Calculations on MnPdTeO6 (space group P-31c) (gap: HSE06, wavelength: 589, thickness: 200) with r2SCAN+U with independent particles and HSE06's gap yield an optical absorption coefficient α at 589 nm of 0.00 per μm, a theoretical maximum solar cell efficiency for a film 200 nm thick of 12.0 % and an ion-clamped dielectric constant within the independent-particle approximation (IPA) of 6.05.